DFT results

HISS run on Ru2Co5, (0001)-cut slab, about 14 Å thick ({111} on the underlying cubic axes), with Cu for the outermost Ru finished: electron work function = 4.39 eV
r2SCAN+SOC run on Ba2As (space group Fm-3m, #225), (1 1 0) surface plane, 8.2 Å film finished: electron work function = 2.43 eV
r²SCAN run on Ti5In, (010)-cut slab, about 12 Å thick, with Sc for the outermost Ti (remark: doubtful) finished: electron work function = 3.83 eV
HSEsol+SOC run on WRuGe2 (space group Fm-3m, #225), (1 1 0) surface plane, 4.3 Å film finished: electron work function = 4.81 eV
rMS-RPBEl run on La2AgSn2 (space group P4/mbm, #127), (1 0 0) surface plane, 7.6 Å film finished: electron work function = 2.53 eV
GAM run on Y2PTe (space group R-3m), (11-20) surface, 4.1 Å film finished: electron work function = 2.98 eV
HSE run on Ta3W3Mo (space group R3m, #160), (11-20) surface plane, 4.5 Å film finished: electron work function = 4.67 eV
HSE run on HfNbCSn (space group P63mc), (11-20) surface, 8.1 Å film finished: electron work function = 3.77 eV
MGGAC run on VMo2 (space group C2/m, #12), (0 0 1) surface plane, 17.4 Å film finished: electron work function = 4.71 eV
MS0 run on Ge2Te3 (space group P-31m, #162), 2D slab, 4 layers finished: electron work function = 5.06 eV
SOGGA run on Fe5Ge (space group P-3m1, #164), (11-20) surface plane, 4.0 Å film finished: electron work function = 4.76 eV
optB88-vdW run on MgPt2Al (space group P4/mmm, #123), (1 1 0) surface plane, 8.2 Å film finished: electron work function = 4.36 eV